DFT results

| Compound | Space group | System | Method | DMFT long-time local moment along one axis in the paramagnetic state, maximum over sites [μ_B] |
|---|---|---|---|---|
| NbMoO4 | Cmmm, #65 | double counting: following, kelvin: 600 | r2SCAN+DMFT at 600 K, paramagnetic | 2.64 |